Formula  System  Method  Remark  Result
amorphous InGaZnO4  Ga atom (bonded to 4 O; 2.81 Å from the defect) at interstitial H (charge -1; as a hydroxyl; nearest metals Zn at 2.6 Å, Ga at 2.7 Å, In at 2.7 Å, Zn at 2.8 Å and Ga at 2.8 Å)  DFT-r2SCAN  such values missed their lab check; a learned potential made the glass; metals trap two of the electrons, and in HSE06 such forms are almost never as stable as charge +1  ⁷¹Ga C_Q 17.2 MHz; EFG tensor asymmetry 0.71
amorphous Ga-Zn oxide (Ga:Zn = 5:1)  Ga atom (bonded to 4 O at 1.82 to 1.85 Å), defect-free, quenched sample 1  LAK on r2SCAN geometries  such values missed their lab check; a learned potential made the glass  ⁷¹Ga C_Q 17.0 MHz
amorphous In-Ga-Zn oxide (In:Ga:Zn = 1:4:1)  Ga atom (bonded to 5 O; 3.67 Å from the defect) at an O vacancy holding two H (charge 0; as two H on metals; the missing O was bonded to 1 In and 2 Ga; nearest metals Ga at 2.1 Å, Ga at 2.4 Å, In at 2.5 Å, Ga at 2.9 Å and Ga at 3.3 Å)  LAK on r2SCAN geometries  such values missed their lab check; a learned potential made the glass  ⁷¹Ga C_Q -12.8 MHz
amorphous Ga2O3  Ga atom (bonded to 5 O at 1.84 to 2.28 Å), undefected host, quenched structure no. 1  LAK on r2SCAN geometries  such values missed their lab check; a learned potential made the glass; the sign means little, as η is near 1  ⁷¹Ga C_Q -21.6 MHz
amorphous In-Ga oxide (In:Ga = 1:1)  Ga atom (bonded to 4 O; to 5 O without the defect; 2.16 Å from the defect) at an O vacancy holding two H (charge +2; as one H on metal and a hydroxyl; the missing O was bonded to 1 In and 2 Ga; nearest metals In at 2.0 Å, Ga at 2.2 Å, Ga at 2.2 Å, Ga at 3.2 Å and In at 3.3 Å)  HSE06 on r2SCAN geometries  such values missed their lab check; a learned potential made the glass; the structure isn't a minimum in HSE06  ⁷¹Ga C_Q 29.4 MHz
amorphous phase of In-Ga-Zn-O with 1:2:1 cation stoichiometry  Ga atom (bonded to 4 O; 3.39 Å from the defect) at an O vacancy (charge +2; the missing O was bonded to 2 Ga and 1 Zn; nearest metals Zn at 2.1 Å, Ga at 2.7 Å, Ga at 2.9 Å, Ga at 3.3 Å and Ga at 3.3 Å)  LAK on r2SCAN geometries  such values missed their lab check; a learned potential made the glass; includes a lasting rearrangement of the glass  ⁷¹Ga C_Q 24.0 MHz
amorphous In-Ga-Zn oxide (In:Ga:Zn = 1:3:2)  Ga atom (bonded to 5 O; 3.19 Å from the defect) at interstitial H (charge -1; as H on metal; nearest metals In at 1.8 Å, Ga at 2.7 Å, Ga at 2.7 Å, Zn at 2.8 Å and Zn at 2.9 Å)  LAK on r2SCAN geometries  such values missed their lab check; a learned potential made the glass; usually not the lowest form at this charge  ⁷¹Ga C_Q 15.2 MHz
amorphous phase of In-Ga-Zn-O with 5:1:6 cation stoichiometry  Ga atom (neighbours O at 1.83, 1.86 and 1.89 Å; H at 1.61 Å; nearest metal In at 3.02 Å; 1.61 Å from the defect) at an O vacancy holding two H (charge 0; as two H on metals; the missing O was bonded to 1 In, 1 Ga and 1 Zn; nearest metals Zn at 1.9 Å, Ga at 1.9 Å, In at 2.3 Å, Zn at 3.4 Å and Zn at 3.5 Å)  DFT-r2SCAN  such values missed their lab check; a learned potential made the glass  ⁷¹Ga C_Q -15.0 MHz; EFG tensor asymmetry 0.61